Q: What does r²SCAN+rVV10 give for C5H5NS (space group P2_1/c)?
A: The electrons per atom (filled shells, S 3p) is 4.4 and the band centre from the valence band top (filled shells, S 3p) is -1.30 eV.

Q: What does r²SCAN+rVV10 give for La6GeSe2S3 (space group C2/m)?
A: The mean interband ε2 from 800 to 2500 nm is 10.

Task: estimate the r2SCAN meta-GGA result for VTa2B6 (space group P6/mmm).
Answer: mean Bader basin volume (Ta) 11.2 Å³, mean Bader basin volume (V) 8.6 Å³ and mean Bader basin volume (B) 8.0 Å³

Task: estimate the r²SCAN+U result for CuMn5(PO4)6 (space group P1).
Answer: calculated band gap 0.00 eV

Q: What does r²SCAN shifted to the HSE06 gap give for FrLi3S2 (space group C2/m)?
A: The refractive index at 589 nm (along b) is 2.00, the refractive index at 589 nm (nearly perpendicular to the bc plane) is 2.01 and the refractive index at 589 nm (at 8° from c) is 2.04.

Task: estimate the r²SCAN+rVV10 result for U2MgK2Te6 (space group C2/m).
Answer: volume 37.2 Å³/atom

Q: What does r²SCAN+rVV10 give for Ce3LiK4Se8 (space group R-3m)?
A: The site moments (Ce) is 0.42 μB.

Task: estimate the r2SCAN meta-GGA result for Ga2Ni (space group I4/mmm) (remark: metallic, and in good metals electrons carry most of the heat).
Answer: electronic thermal conductivity by Wiedemann Franz at 300 K 76 W/(m K), bulk over shear modulus 1.95, longitudinal sound speed 5.30 km/s, transverse sound speed 2.92 km/s, mean sound speed 3.26 km/s, Debye temperature 395 K and minimum lattice thermal conductivity 1.0 W/(m K)